| Compound | Symmetry | Case | Theory | Computed band gap [eV] | lab value |
|---|---|---|---|---|---|
| Ti₃MoPt | Cmcm, orthorhombic | - | LDA | 0.0 | - |
| MnCo2Ru3 | Amm2 | - | GGA-PBEsol | 0.0 | - |
| VOF₂ | Imm2, orthorhombic | two-dimensional crystal, 3-layer | HSE06+D3 | 3.7 | - |
| (100)-oriented MgPtGa₃ surface | I4mm, tetragonal | 5.7 Å thick layer | HSE | 0.0 | - |
| Zn₂Ge₂SbAs₃ | C2, monoclinic | - | HSE | 0.8 | - |
| (112̄0)-oriented Ca₂Mg₆Y surface | P6/mmm, hexagonal | 13.6 Å thick layer | r2SCAN+SOC | 0.0 | - |
| (010)-oriented RhNbO₄ surface | P2/c, monoclinic | 17.1 Å thick layer | LDA | 0.4 | - |
| CaBiS2Cl | C2/m | - | GGA-PBEsol | 2.0 | - |
| Fe3Pd2Ni2 | P-1 | - | HSE | 0.0 | - |
| Hf₃Zr₂S₉Te | Cm, monoclinic | - | rev-vdW-DF2 | 0.2 | - |
| (100)-oriented Mg₃PdCu surface | Cmcm, orthorhombic | 4.5 Å thick layer | rev-vdW-DF2 | 0.0 | - |
| (101)-oriented V₅Si₃ surface | I4/mcm, tetragonal | 10.4 Å thick layer | r²SCAN | 0.0 | bulk V5Si3 (I4/mcm): band gap 0 eV (metallic, no gap) |